| compound | symmetry | case | method | electron affinity χ [eV] |
|---|---|---|---|---|
| Ga2AlP2As | I-4m2, #119 | (1 0 0)-oriented surface, 7.8 Å film | revPBE | 4.05 |